## Sc-Rh-Ag compound Sc5RhAg4 (space group P4/mmm, #123)
r2SCAN meta-GGA results
mass per unit volume: 6.547 g/cm³
⟨d_NN⟩: 2.908 Å
a: 3.355 Å
c-axis lattice parameter: 17.11 Å
mean bond length between the Ag site and its 8 nearest neighbours: 2.950 Å

## Ti-Mo-Cu compound Ti2MoCu (space group Fm-3m, #225)
r2SCAN meta-GGA results
mass per unit volume: 7.096 g/cm³
⟨d_NN⟩: 2.687 Å
a: 6.205 Å
mean bond length between the Cu site and its 8 nearest neighbours: 2.687 Å

## Ir-Rh-Pt-Al compound Ir3Rh3Pt2Al8 (space group C2/m, #12)
r2SCAN meta-GGA results
mass per unit volume: 11.37 g/cm³
⟨d_NN⟩: 2.589 Å
a: 8.209 Å
b: 6.463 Å
c-axis lattice parameter: 9.176 Å
β (conventional cell): 116.5 degrees

## LaNiRuGe2 (space group P4/nmm)
r2SCAN meta-GGA results
mass per unit volume: 8.296 g/cm³
⟨d_NN⟩: 2.603 Å
a: 4.278 Å
c-axis lattice parameter: 9.711 Å
avg. 1NN shell distance (Ge site): 2.451 Å